DFT results

| Formula | Space group | Method | Volume-normalized absorption cross section of a small nanosphere in water (400–700 nm) [μm²/μm³] | Volume-normalized absorption cross section of a small nanosphere in water (700–1350 nm) [μm²/μm³] |
|---|---|---|---|---|
| KSrPd4 | F-43m | r²SCAN | 22 | 4.8 |
| YSc₃C₂Se₂ | P3m1 | r²SCAN | 13 | 2.2 |
| RbLi₂Au₂Sb₂ | R3̄m | r2SCAN+rVV10 | 22 | 6.8 |
| La9Co2In3 | P-3m1 | r²SCAN | 17 | 5.6 |